First-principles data

Task: estimate the DFT-HSE06 result for Ir1 Rb1 S2 in P-3m1, No. 164.
Answer: density 6.665 g/cm³, mean distance to the nearest neighbour 2.624 Å, lattice constant a 3.692 Å, lattice constant c 7.213 Å and mean distance from the Rb site to its 8 nearest neighbours 3.359 Å

Task: estimate the r²SCAN+rVV10 result for PdTeBr in C2/m (remark: doubtful).
Answer: hole mass (harmonic mean over directions) 1.258 m_e

Q: What does DFT-PBEsol give for Nb1 Rh12 V3 in Im-3m, No. 229?
A: The density of states within about 0.4 eV of the Fermi level is 0.719 states/eV per atom.

Q: What does DFT-HSE06 give for Ag2 Al5 Ti1 in I4/mmm, No. 139 (remark: without LO-TO splitting)?
A: The top optical phonon is 333 cm-1.

Task: estimate the DFT-r2SCAN result for Cu2CoSn in F-43m (on the lattice of Au2CoSn).
Answer: calculated band gap 0.00 eV

Task: estimate the PBEsol+SOC result for F6 Fe1 K1 in R-3, No. 148 (remark: doubtful).
Answer: mean electron mass 5.49 m_e

Task: estimate the DFT-PBEsol result for Au1 Pt4 Zr5 in P4/mmm, No. 123 (remark: doubtful: the cell is unstable against strain in DFT).
Answer: bulk modulus 170 GPa

Q: What does DFT-HSE06 give for Ga2B4As3Sb3 in P3m1?
A: The mean electron mass is 0.19 m_e.